First-principles data

Formula & Case & Theory & Quadrupole coupling eQVzz/h of ⁶⁹Ga [MHz] & Net spin on the atom (in its Voronoi cell) [electrons] \\
\hline
wurtzite GaN & interstitial Ir atom (Ir$_{i}$), charge 0, spin 1/2, about Cs symmetry, nucleus: Ga with 2 N at 1.85 to 1.88 Å and 1 Ir at 2.21 Å, 2.21 Å from the atom with the most spin & PBEsol on HSE06 geometries & 117 & -0.004 \\